At the DFT (LDA) level, ZnNi2Sc (P4/mmm, No. 123) shows a density of electronic states g(E) within roughly 0.4 eV on either side of the Fermi level of 0.456 states/eV per atom.

At the DFT (LDA) level, HoNiGe2 (Cmcm) shows a density of electronic states g(E) within roughly 0.2 eV on either side of the Fermi level of 4.499 states/eV per atom, a spin polarisation in the vicinity of the Fermi level of -91.31 % and a maximum spin magnetic moment on a single atom of 3.540 μ_B.

According to PET-OMat-S (machine-learned potential), Bi4Pt2RbCs3 (Amm2, No. 38) has a Debye temperature from elastic constants of 90.58 K.

According to HISS, Ga4Pd3Ba (P4/mmm, No. 123) has a density of electronic states g(E) within roughly 0.4 eV on either side of the Fermi level of 0.341 states/eV per atom.

At the DD-RSH-CAM level, substitutional beryllium on the silicon site (Be(Si)) in zinc metasilicate (Ibam, No. 72) (substitution level 1/8) shows a calculated HOMO-LUMO gap of 3.083 eV, a total magnetic moment per cell of 2 μ_B and a maximum spin magnetic moment on a single atom of 0.695 μ_B.

According to HSEsol, the (001) facet of ordered SrSe0.8Te0.2 (I4/m, No. 87) (thickness t = 6.3 Å) has a valence band maximum below the vacuum level of 5.17 eV.

According to DFT (PBEsol), the (11-20) facet of NiB4 (R-3m, No. 166) (thickness t = 5.8 Å) has a surface energy σ of 2.47 J m-2.

At the hybrid DFT (HSE06) level, the (11-20) surface of Pd5AgSn3 (P63/mcm) (7.9 Å film) (remark: doubtful: it includes the strain energy of another functional's geometry) shows a surface energy σ of 1.19 J m-2.

At the r²SCAN+rVV10 level, the (10-10) facet of SnZn3Y4 (R-3m, No. 166) (thickness t = 7.3 Å) shows a surface energy σ of 1.36 J m-2.

At the DFT (PBEsol) level, Al6Co3RhRu2 (Pm, No. 6) shows a density of electronic states g(E) within roughly 0.4 eV on either side of the Fermi level of 0.463 states/eV per atom.

At the DFT (r2SCAN) level, the (10-10) facet of MoTa5 (P-3m1, No. 164) (thickness t = 4.0 Å) shows a calculated energy gap of 0.00 eV.

At the DFT (r2SCAN) level, a neutral vacancy on the aluminum sublattice (V(Al)) in Al2Cu2AgPt3 (Pmmm, No. 47) (calculated in a cell of 32 atoms) shows a density of electronic states g(E) within roughly 0.4 eV on either side of the Fermi level of 0.238 states/eV per atom.